DFT results

Mo3 S8 Sn1 (P-6m2), neutral S on the Mo site (S_Mo) (site 2 of 2), 36-atom cell, chemical potentials of the pure elements | PBE+D3(BJ) | formation energy 5.2 eV
ordered In0.5Al0.5N (I-42d), neutral vacancy on the In sublattice (V_In), 32-atom cell, chemical potentials of the pure elements | MACE-MPA-0 (machine-learned potential) | formation energy 5.4 eV